With r2SCAN, we obtain for hexagonal CaMoB4 (space group P6/mmm) a colour CIELAB (L*) of 72, a colour CIELAB (a*) of 1, a colour CIELAB (b*) of 3 and a colour CIELAB (C*) of 3.
With HSE06, we obtain for Pt3Se2 (space group R32) a computed band gap of 0.00 eV.
Calculations on monoclinic Sr2Sb2O2Te3 (space group C2/m) with r2SCAN+rVV10 shifted to the HSE06 gap yield a computed onset above band gap of 0.51 eV, an onset of direct absorption at 10 per μm of 1.38 eV and an efficiency of an ideal solar cell 0.5 μm thick by direct absorption of 12.3 %.
With r2SCAN, we obtain for trigonal SrScOsO6 (space group P312) a mean Bader basin volume (Sr) of 17.8 Å³, a mean Bader basin volume (Sc) of 8.4 Å³, a mean Bader basin volume (Os) of 9.4 Å³ and a mean Bader basin volume (O) of 15.5 Å³.
With r2SCAN, we obtain for Sr3Ni4Al2 (space group C2/m) an elastic constant (C11) of 83.7 GPa, an elastic constant (C12) of 27.6 GPa, an elastic constant (C13) of 28.6 GPa, an elastic constant (C22) of 110 GPa, an elastic constant (C23) of 33.0 GPa and an elastic constant (C33) of 65.3 GPa.
With r2SCAN, we obtain for tetragonal Sr2CaPt4Sn3 (space group P-4m2) a wavelength (dip in reflectance) of 440 nm and a reflectance (dip in reflectance) of 35 %.
In experiments on TaAl3 (DO22, I4/mmm), the cohesive energy is 4.79 eV per atom (derived from heat of formation). With r2SCAN, we obtain for tetragonal TaAl3 (space group I4/mmm) a states at Fermi level with spin-orbit coupling of 0.35 per eV per atom and a cohesive energy with spin-orbit coupling of 4.85 eV/atom.
Calculations on monoclinic Cs3GaS3 (space group C2/m) with r2SCAN+rVV10 yield a formation energy of -1.36 eV per atom.
Calculations on monoclinic HfTa3N6 (space group P2_1/m) with r2SCAN yield a bulk modulus of 300 GPa.
With r2SCAN, we obtain for hexagonal ZrBeSi (space group P6_3/mmc) a volume of 14.5 Å³ per atom.
With r2SCAN+rVV10 shifted to the HSE06 gap, we obtain for orthorhombic K3LuAs2 (space group Ibam) a computed onset above band gap of 0.84 eV, an onset of direct absorption at 10 per μm of 2.65 eV, a direct absorption at 589 nm of 0.036 per μm and an efficiency of an ideal solar cell 0.5 μm thick by direct absorption of 9.8 %.
Calculations on rhombohedral BaCaAsCl (space group R3m) with r2SCAN+rVV10 yield an electron effective mass of 0.49 electron masses.